DFT results

| crystal | space group | system | functional | remark | formation energy per atom [eV atom⁻¹] |
|---|---|---|---|---|---|
| Pb5STeSe3 | Imm2 | - | HSE | - | -0.55 |
| Ti8Si | I4/mmm | - | r²SCAN | - | -0.18 |
| In4TeSe2S | Pm | - | PBEsol+D3(BJ) | doubtful: it includes the strain energy of another functional's geometry | -0.39 |
| Y3Mg2 | P4/mmm | - | PET-MAD-S 1.6 (machine-learned potential) | - | -0.09 |
| Sn2Au2Sr3 | C2/m | - | r2SCAN+D3(BJ)-ATM | - | -0.79 |
| PbRuO3 | P21/m | - | r²SCAN | doubtful: it includes the strain energy of another functional's geometry | -1.10 |
| VHf2Te6 | C2/m | 2D sheet, number of layers: 1 | r²SCAN | doubtful: it includes the strain energy of another functional's geometry | -0.77 |
| VCu3SSe3 | R3m | - | PET-OMAD-S+D3(BJ) (machine-learned potential) | - | -0.42 |
| Ir3Co3Cr2 | Fmmm | - | MACE-MPA-0 (machine-learned potential) | - | -0.08 |
| Hf2RuGe2 | P4/mbm | - | SevenNet-0 (machine-learned potential) | - | -0.71 |
| LiBiBaSSe2 | Cmcm | - | PBEsol+D3 | doubtful: it includes the strain energy of another functional's geometry | -1.26 |
| Al2CuNiCo | P3m1 | - | GGA-PBEsol | - | -0.28 |
| V2Ag3LiK2O8 | P-4 | - | optB88-vdW | doubtful: it includes the strain energy of another functional's geometry | -1.97 |
| Cs3Cl2Br | P-3m1 | - | GGA-PBEsol | - | -1.99 |
| MgGa6Al | P4/mmm | - | GGA-PBEsol | - | -0.03 |
| Nb2ScB6 | P6/mmm | - | r2SCAN+D3(BJ) | - | -0.94 |